First-principles data

Ni5CuSi4 (P4/mmm) was studied in DFT (PBEsol), where its formation energy per atom equals -0.40 eV/atom.

Within optPBE-vdW, PtLi5 (C2/m) is found to have a formation energy per atom of -0.29 eV/atom.

PtPdCu3 (Imm2) was studied in r2SCAN meta-GGA (remark: doubtful: it includes the strain energy of another functional's geometry), where its formation energy per atom equals -0.09 eV/atom.

TaNbPd6 (P-6m2) was studied in DFT (PBEsol), where its formation energy per atom equals -0.47 eV/atom.

V3NiN (Pm-3m) was studied in BEEF-vdW, where its formation energy per atom equals -0.50 eV/atom.

ZnKRbSe (F$\bar{4}$3m, #216) was studied in r2SCAN meta-GGA, where its formation energy per atom equals -0.65 eV/atom.

Within r2SCAN meta-GGA, PdPt$_3$Ge$_4$ (Pm, #6) is found to have a formation energy per atom of -0.47 eV/atom.

Al$_3$GaBSb$_5$ (R3m, #160) was studied in r2SCAN meta-GGA, where its formation energy per atom equals -0.02 eV/atom.

HfScNO$_2$ (I2$_1$2$_1$2$_1$, #24) was studied in DFT-LDA (remark: doubtful: it includes the strain energy of another functional's geometry), where its formation energy per atom equals -3.30 eV/atom.

Within DFT-LDA, AtBr$_2$Cl (Cmc2$_1$, #36) (remark: doubtful: it relaxed to a cell whose proportions differ from the given one's by over 8%) is found to have a formation energy per atom of -0.47 eV/atom.

Within r2SCAN meta-GGA, MgMn4Se2Te3 (I-4m2) is found to have a formation energy per atom of -0.78 eV/atom.

Pt5S (C2/m) was studied in optB86b-vdW (remark: doubtful: it includes the strain energy of another functional's geometry), where its formation energy per atom equals 0.07 eV/atom.